PbHoCuSe3 [Pnma, #62]
functional: r2SCAN
field gradient Vzz (Pb): -6.22 ×10²¹ V/m²
field gradient's asymmetry (Pb): 0.10
field gradient Vzz (Cu): -1.34 ×10²¹ V/m²
field gradient's asymmetry (Cu): 0.28
quadrupole coupling size (Cu): 7.13 MHz
highest NQR line (Cu): 3.61 MHz

CsCaTmCl6 [P312, #149]
functional: r2SCAN+rVV10
field gradient Vzz (Cs): -3.11 ×10²¹ V/m²
field gradient's asymmetry (Cs): 0.00
quadrupole coupling size (Cs): 0.258 MHz
highest NQR line (Cs): 0.055 MHz
field gradient Vzz (Ca): 0.32 ×10²¹ V/m²
field gradient's asymmetry (Ca): 0.00